Computed values

Task: estimate the DFT-HSE06 result for V_O with added H near the a-Hf$_{0.5}$Zr$_{0.5}$O$_2$/a-SiO$_2$ interface (0.3 Å into the a-Hf$_{0.5}$Zr$_{0.5}$O$_2$ from interface 1) (remark: one site in one model; a lower structure may be missing; not checked against measurements).
Answer: binding energy (positive if bound) relative to interstitial H 4.0 Å into the amorphous SiO$_2$, Fermi level at mid-gap of amorphous Hf$_{0.5}$Zr$_{0.5}$O$_2$ 0.77 eV

Task: estimate the DFT-HSE06 result for V_O with added H near the a-HfO$_2$/a-SiO$_2$ interface (5.5 Å into the a-SiO$_2$ from interface 1) (remark: one site in one model; the passivant doesn't stay bonded at the defect; its depth differs with its charge; not checked against measurements).
Answer: H binding energy relative to interstitial H 4.0 Å into a-SiO$_2$, positive if bound, E$_F$ at the CBM of a-HfO$_2$ 0.15 eV